{"formula": "PrY3V4O16", "sg": "C222, orthorhombic", "xc": "r2SCAN meta-GGA", "mh* along b [m_0]": 3.6, "c-axis hole effective mass [m_0]": 4.7, "hole effective mass along a [m_0]": 7.4}
{"formula": "KCuRu2O8", "sg": "R-3, rhombohedral", "xc": "r2SCAN meta-GGA", "V/N [Å³/atom]": 14.3}